Computed values

According to PBEsol on rescaled r2SCAN geometries, the V_N–F complex in MoN (molybdenum nitride) in Pnma, no. 62 (F next to 6 Mo and 2 N, including the vacancy's formation, F taken from F2 gas, removed N referred to the pure element) (remark: not checked against measurements; the defect's cell may have distorted, which slightly raises its energy) has a heat of solution without zero-point correction of 0.83 eV and a ΔE_sol (with r2SCAN ZPE correction) of 0.86 eV.
According to RPBE on r2SCAN geometries, the Cr_i defect in Ti3SiC2 in P6_3/mmc, no. 194 (remark: not checked against measurements) has a Cr defect formation energy (reference: elemental bulk Cr) of 1.88 eV.
According to r2SCAN+rVV10 on r2SCAN geometries, Mo_i in amorphous HfAl2O5 (charge +5, Fermi level at mid-gap, mean over cells' lowest sites) (remark: not checked against measurements; a learned potential made the glass) has a solution energy relative to an isolated Mo atom of -3.03 eV.
At the DFT-r2SCAN level, Sb on Si's site in RuSi in Pm-3m (remark: not checked against measurements) shows a defect formation energy of dissolved Sb, chemical potentials fixed by bulk Sb and bulk Si of 3.05 eV.
At the PBEsol on r2SCAN geometries level, the Re_Si defect in Mo3Si (molybdenum silicide) in Pm-3n, no. 223 (rich limits set by the pure elements or spontaneous vacancies, ignoring other compounds) (remark: not checked against measurements) shows a dissolution energy of Re from bulk Re (Mo-rich) of 0.70 eV and a dissolution energy of Re from bulk Re (Si-rich) of 2.18 eV.
According to DFT-r2SCAN, the Ga_N defect in ZrN (zirconium nitride) in Fm-3m, no. 225 (rich limits set by the pure elements or spontaneous vacancies, ignoring other compounds) (remark: not checked against measurements) has a dissolution energy of Ga from bulk Ga (Zr-rich) of 3.09 eV and a dissolution energy of Ga from bulk Ga (N-rich) of 5.31 eV.
According to HSE06 on r2SCAN geometries, La_i in amorphous ZrSiO4 (charge +3, Fermi level at mid-gap, mean over cells' lowest sites) (remark: not checked against measurements; a learned potential made the glass) has a solution energy relative to an isolated La atom of -10.06 eV.
At the DFT-r2SCAN level, the Ge_Al defect in V2AlC (vanadium aluminum carbide) in P6_3/mmc, no. 194 (remark: not checked against measurements) shows a defect formation energy of dissolved Ge, chemical potentials fixed by bulk Ge and bulk Al of 0.21 eV.
According to DFT-r2SCAN, K on Ni's site in NiSi2 in Fm-3m (remark: not checked against measurements) has a defect formation energy of dissolved K, chemical potentials fixed by bulk K and bulk Ni of 8.89 eV.
At the RPBE on r2SCAN geometries level, interstitial V in Ti2CN in I41/amd (an ordered alloy) (remark: not checked against measurements) shows a V defect formation energy (reference: elemental bulk V) of 6.99 eV.
According to PBEsol on r2SCAN geometries, the Mn_N defect in W2N (tungsten nitride) in I4_1/amd, no. 141 (remark: not checked against measurements; the host's order may not be its lowest) has a defect formation energy of dissolved Mn, chemical potentials set by bulk Mn and N2 of 4.87 eV.
According to RPBE on r2SCAN geometries, the Au_Re defect in Re in P6_3/mmc, no. 194 (remark: not checked against measurements) has an Au defect formation energy (reference: elemental bulk Au) of 0.94 eV.
According to r2SCAN+rVV10 on rescaled r2SCAN geometries, F trapped at a vacancy of Nb in Nb2N in P-31m (F next to 3 Nb and 3 N, including the vacancy's formation, F taken from HF with release of H2, removed Nb referred to the pure element) (remark: not checked against measurements) has a heat of solution without zero-point correction of 2.57 eV and a ΔE_sol (with r2SCAN ZPE correction) of 2.52 eV.
According to RPBE on rescaled r2SCAN geometries, the Cl_i defect in Ta2AlC (tantalum aluminum carbide) in P6_3/mmc, no. 194 (most stable site, Cl next to 2 Ta and 3 Al, Cl taken from Cl2 gas) (remark: not checked against measurements) has a heat of solution without zero-point correction of 2.53 eV and a ΔE_sol (with r2SCAN ZPE correction) of 2.57 eV.
According to r2SCAN+rVV10 on r2SCAN geometries, Co_i in amorphous Zn2SiO4 (charge +3, Fermi level at mid-gap, mean over cells' lowest sites) (remark: not checked against measurements; a learned potential made the glass) has a solution energy with respect to elemental bulk Co of 0.67 eV and a solution energy relative to an isolated Co atom of -4.22 eV.
At the rev-vdW-DF2 on r2SCAN+rVV10 geometries level, one Ne atom in amorphous-phase GeS2 (at one cell's lowest site, centred 3.33 Å from the nearest atom of the undisturbed glass, closest contact Ne to S 3.34 Å) (remark: not checked against measurements; a learned potential made the glass) shows a solution energy (relative to the free gas, negative if bound) of -0.08 eV.
According to PBEsol on r2SCAN geometries, Be_i in amorphous Pd80Si20 (relaxed from the largest voids, mean over sites) (remark: not checked against measurements; a learned potential made the glass) has a solution energy with respect to elemental bulk Be of -0.82 eV and a solution energy at the transition state of the lowest-barrier hop (bulk Be reference) of -0.11 eV.
According to DFT-r2SCAN, the Ir_N defect in TaN (tantalum nitride) in P-6m2, no. 187 (rich limits set by the pure elements or spontaneous vacancies, ignoring other compounds) (remark: not checked against measurements) has a dissolution energy of Ir from bulk Ir (Ta-rich) of 7.80 eV and a dissolution energy of Ir from bulk Ir (N-rich) of 10.45 eV.
At the DFT-r2SCAN level, Sn_i in amorphous Ru46W28N26 (relaxed from the largest voids, mean over sites) (remark: not checked against measurements; a learned potential made the glass) shows a solution energy with respect to elemental bulk Sn of 0.49 eV.
According to PBEsol on rescaled RPBE geometries, the P_i defect in Co in Fm-3m, no. 225 (ferromagnetic, most stable site, P taken from PH3 with release of H2) (remark: not checked against measurements) has a heat of solution without zero-point correction of 1.19 eV and a solution energy including RPBE zero-point energy of 1.03 eV.
According to RPBE on rescaled r2SCAN geometries, the B_i defect in intermetallic NbAl3 in I4/mmm, no. 139 (most stable site, B next to 4 Al and 2 Nb, B taken from α-rhombohedral B) (remark: not checked against measurements) has a heat of solution without zero-point correction of 1.50 eV.
At the RPBE on r2SCAN geometries level, the Bi_Hf defect in HfN (hafnium nitride) in Fm-3m, no. 225 (rich limits set by the pure elements or spontaneous vacancies, ignoring other compounds) (remark: not checked against measurements) shows a dissolution energy of Bi from bulk Bi (Hf-rich) of 6.92 eV and a dissolution energy of Bi from bulk Bi (N-rich) of 6.15 eV.
According to r2SCAN+rVV10 on r2SCAN geometries, Zn_i in amorphous La2O3 (charge +2, Fermi level at mid-gap, mean over cells' lowest sites) (remark: not checked against measurements; a learned potential made the glass; the glass settled further in some cells) has a solution energy with respect to elemental bulk Zn of -0.53 eV and a solution energy relative to an isolated Zn atom of -2.21 eV.
At the r2SCAN+rVV10 on rescaled r2SCAN geometries level, P trapped at a vacancy of O in IrO2 in P42/mnm (P next to 3 Ir and 1 O, including the vacancy's formation, P taken from PH3 with release of H2, removed O referred to the pure element) (remark: not checked against measurements) shows a heat of solution without zero-point correction of 2.70 eV and a ΔE_sol (with r2SCAN ZPE correction) of 2.55 eV.